DFT results

compound	symmetry	system	theory	remark	result
NbZr3Ga2	Fmm2	-	r2SCAN meta-GGA	-	electron-phonon coupling constant λ 0.449; electrons' mean free path at 300 K 3.786 nm
trigonal ordered Si0.5Ge0.5	No. 156	-	DFT (PBEsol)	-	calculated smallest direct gap 0.647 eV
hexagonal Hf5Sc	No. 189	-	TM	-	density of states within about 0.2 eV of the Fermi level 0.667 states/eV per atom
orthorhombic La2PtSi3	No. 44	-	PET-OMAD-S (machine-learned potential)	-	volume 21.0 Å³/atom
L11 CuPt	No. 166	+1.5% biaxial strain parallel to (11-20)	DFT-LDA	-	density of states within about 0.2 eV of the Fermi level 0.441 states/eV per atom; mean Fermi velocity 7.281 10⁵ m/s
orthorhombic Au3Cu5	No. 65	-	DFT (PBEsol)	-	volume 13.6 Å³/atom
half-Heusler titanium cobalt antimonide	-	-	rSCAN	-	volume 16.7 Å³/atom
SnPt2S6	C2/m	-	rMGGAC	-	calculated smallest direct gap 1.904 eV
monoclinic AlGaN4Sc2	No. 12	-1.2% biaxial strain parallel to (001)	DFT (PBEsol)	-	calculated smallest direct gap 1.617 eV
tetragonal AuFe2Pd3	No. 123	-	SevenNet-l3i5 (machine-learned potential)	-	shear modulus (Hill average) 48.48 GPa; Young's modulus (Hill average) 133.9 GPa; elastic constant C11 316.7 GPa; elastic constant C12 96.17 GPa; elastic constant C13 149.3 GPa; elastic constant C33 273.4 GPa
orthorhombic Ba2Rh2Zn	No. 71	-	DFT (PBEsol)	-	phonon-limited resistivity at 300 K 26.5 μΩ cm
tetragonal Bi2ScSi2Zr	No. 99	-	HISS	-	elastic constant C33 145.2 GPa; elastic constant C44 73.71 GPa; Poisson's ratio (Hill average) 0.193; longitudinal speed of sound in a polycrystal 4.738 km/s; transverse speed of sound in a polycrystal 2.924 km/s; elastic Debye temperature 345.5 K
cubic F6InSr	No. 225	with the lattice vectors of CaInF6	r2SCAN meta-GGA	-	density of states within about 0.2 eV of the Fermi level 1.847 states/eV per atom
trigonal Se6SnTaTi	No. 156	+2% biaxial strain parallel to (10-10)	HSE06+D3(BJ)	-	volume 22.5 Å³/atom
orthorhombic Au4Ca2GaIn2Zn	No. 21	-	SOGGA	-	volume 21.2 Å³/atom
monoclinic La6SSb3Se2	No. 12	-	r2SCAN meta-GGA	-	mean distance from Se to its 6 nearest neighbours 3.185 Å; mean distance from S to its 6 nearest neighbours 3.117 Å
rhombohedral AsBi2H3Sr3Zn3	No. 146	-	PET-OMAD-S (machine-learned potential)	-	transverse speed of sound in a polycrystal 2.004 km/s; elastic Debye temperature 242.0 K
tetragonal Mo7Ta	No. 139	-	PET-OMat-S (machine-learned potential)	-	lowest optical phonon at the zone centre (negative if imaginary) 129.8 cm⁻¹
orthorhombic Gd2GeMn2Si5	No. 38	-	PET-OMat-S (machine-learned potential)	-	bulk modulus 107 GPa
tetragonal As2KPt2	No. 139	-	HSE06 hybrid DFT	-	formation energy -0.50 eV/atom
rhombohedral BiMg4P2Rb	No. 166	-	PET-MAD-S 1.6 (machine-learned potential)	-	elastic constant C44 22.58 GPa; Poisson's ratio (Hill average) 0.236; longitudinal speed of sound in a polycrystal 4.409 km/s; transverse speed of sound in a polycrystal 2.591 km/s; elastic Debye temperature 284.2 K
trigonal Co3Ni2Ru	No. 156	-	PET-OMat-S (machine-learned potential)	without LO-TO splitting	highest zone-center phonon frequency 284 cm-1
monoclinic Ba2H8PdPt	No. 12	-	SCAN+rVV10	-	calculated band gap 2.33 eV
tetragonal AuNiTaTi	No. 99	-	LAK	-	density of states within about 0.2 eV of the Fermi level 0.470 states/eV per atom; mean Fermi velocity 4.486 10⁵ m/s